Calculated properties

With PBE+D3(BJ), we obtain for the (010) surface of GaAl5Sb6 [Cm] (6.6-Å-thick slab) (remark: doubtful: it includes the strain energy of another functional's geometry) a surface energy of 0.8 J/m².